Computed values

r2SCAN run on TaNb3P4 (C2) finished: energy of mixing from NbP and TaP in the I41md structure = -1.305 meV/atom
SCAN run on ordered Ta0.5Nb0.5P (Pc) (remark: doubtful: it includes the strain energy of another functional's geometry) finished: energy of mixing from NbP and TaP in the I41md structure = -0.768 meV/atom
HSE06 run on ordered Ta0.75Nb0.25P (C2) (remark: doubtful: it includes the strain energy of another functional's geometry) finished: energy of mixing from NbP and TaP in the I41md structure = -0.859 meV/atom